Calculations on the 105 O atoms in a-In–Ga–Zn–O with cation ratio In:Ga:Zn = 10:1:1 (melt-quench model no. 5, without defects) with DFT-r2SCAN (remark: not checked against measurements; a learned potential made the glass) yield an initial-state O 1s XPS shift (std. dev. over atoms) of 0.34 eV, a lowest O 1s binding energy relative to the mean over O atoms (initial state) of -0.98 eV and an initial-state E_B,max − ⟨E_B⟩ for the O 1s level of these atoms of 0.67 eV.